| Compound | Space group | System | Method | Remark | ∂(ε(-1/-2) − E_VBM)/∂P [meV/GPa] | Shift per unit pressure of the (-1/-2) trap depth measured from the conduction band edge, EC − ET [meV/GPa] |
|---|---|---|---|---|---|---|
| quartz (silica) | P3_221 | C atom occupying an O lattice site, energetically preferred configuration in each charge state | hybrid DFT (HSE06) | energies and stresses disagree on it; not checked against measurements | -45 | 150 |